First-principles data

SrCuMnGe2(100) surface (space group I-4m2, tetragonal), 4.2 Å film | PBEsol | surface energy: 1.2 J/m2
TmAg2In(110) surface (space group Fm-3m, cubic), 9.7 Å film | PBEsol | surface energy: 1.0 J/m2
KAuC2 (space group P4/mmm), (110) surface, 12.0 Å film | BEEF-vdW | surface energy: 0.2 J/m2
Ag2GeTe3(010) surface (space group Cmc21, orthorhombic), 3.8 Å film | PBEsol | surface energy: 0.2 J/m2
AgP3O8(110) surface (space group C2/m, monoclinic), 8.2 Å film | MACE-MPA-0 (machine-learned potential) | surface energy: -0.2 J/m2
InBiO2(10-10) surface (space group P63/mmc, hexagonal), 5.8 Å film | PBEsol | surface energy: 0.6 J/m2
Mg3Zn9Al2(010) surface (space group Immm, orthorhombic), 9.5 Å film | HSE06 (remark: doubtful: it includes the strain energy of another functional's geometry) | surface energy: 0.9 J/m2
scheelite-type LiScF4(001) surface, 10.0 Å film | PBEsol | surface energy: 0.4 J/m2
rock-salt NpS(001) surface, 8.1 Å film | r²SCAN | surface energy: 0.5 J/m2
AgCu4Al2 (space group I4/mmm), (100) surface, 7.5 Å film | PET-OMat-S (machine-learned potential) | surface energy: 1.5 J/m2
NiAlNO(100) surface (space group P4/nmm, tetragonal), 5.3 Å film | PBEsol | surface energy: 0.9 J/m2
MgPt2Al(100) surface (space group I4/mmm, tetragonal), 6.1 Å film | r2SCAN+rVV10 (remark: doubtful: it includes the strain energy of another functional's geometry) | surface energy: 1.8 J/m2
CdHgOSe(100) surface (space group Pca21, orthorhombic), 16.7 Å film | GAM (remark: doubtful: it includes the strain energy of another functional's geometry) | surface energy: 0.3 J/m2
K3OBr(100) surface (space group P4/mbm, tetragonal), 7.3 Å film | mBEEF (remark: doubtful: it includes the strain energy of another functional's geometry) | surface energy: 0.3 J/m2
La2Si2O7(110) surface (space group C2/m, monoclinic), 5.7 Å film | r²SCAN | surface energy: 1.0 J/m2
Ta4PtNi(101) surface (space group P4/mcc, tetragonal), 3.9 Å film | r2SCAN+rVV10 | surface energy: 3.0 J/m2